Simulation summary

A (110)-oriented surface of Ag<sub>3</sub>Cu (P4/mmm) (8.0 Å slab) was studied in r2SCAN meta-GGA, where its surface energy σ equals 1.10 J/m^2.
A (10-10)-oriented surface of AlAuCa (P-62m) (12.3 Å slab) was studied in r2SCAN meta-GGA, where its surface energy σ equals 0.94 J/m^2.
A (001)-oriented surface of Cu<sub>2</sub>OTi<sub>3</sub> (P4<sub>1</sub>32) (6.6 Å slab) was studied in vdW-DF-cx (remark: doubtful: it includes the strain energy of another functional's geometry), where its surface energy σ equals 2.60 J/m^2.
Within SevenNet-0 (machine-learned potential), the (010) surface of IrGaGe2 (Cmcm) (12.8 Å film) is found to have a surface energy σ of 0.69 J/m^2.
Within DFT-LDA, a (11-20)-oriented surface of BiInTe<sub>2</sub> (R-3m) (6.7 Å slab) (remark: doubtful: it includes the strain energy of another functional's geometry) is found to have a surface energy σ of 0.52 J/m^2.
Within r2SCAN meta-GGA, a (101)-oriented surface of SnV<sub>8</sub> (I4/mmm) (11.5 Å slab) is found to have a surface energy σ of 2.34 J/m^2.
Within GGA-PBEsol, the (110) surface of HfAgCuIn (F-43m) (6.9 Å film) is found to have a surface energy σ of 1.44 J/m^2.
A (101)-oriented surface of CoPTa<sub>4</sub> (P4/mcc) (7.7 Å slab) was studied in HSEsol (remark: doubtful: it includes the strain energy of another functional's geometry), where its surface energy σ equals 2.99 J/m^2.
Within r2SCAN meta-GGA, the (11-20) surface of Sc6BiO12 (R-3) (9.4 Å film) is found to have a surface energy σ of 1.34 J/m^2.
Within HSE06 hybrid DFT, a (010)-oriented surface of Al<sub>3</sub>Zn (C2/m) (7.0 Å slab) (remark: doubtful: it includes the strain energy of another functional's geometry) is found to have a surface energy σ of 0.93 J/m^2.
Within GGA-PBEsol, a (001)-oriented surface of Al<sub>2</sub>Mo (Cmcm) (7.3 Å slab) is found to have a surface energy σ of 2.40 J/m^2.
Within GGA-PBEsol, a (110)-oriented surface of GeHgSb<sub>2</sub> (I-42d) (9.0 Å slab) is found to have a surface energy σ of 0.43 J/m^2.